Calculated properties

## Au3Zn in I4/mmm, #139
r2SCAN results
shear modulus: 30 GPa
Young's modulus: 84 GPa

## HT-TiPtGe in Pnma
r2SCAN results
shear modulus: 80.4 GPa
Young's modulus: 211 GPa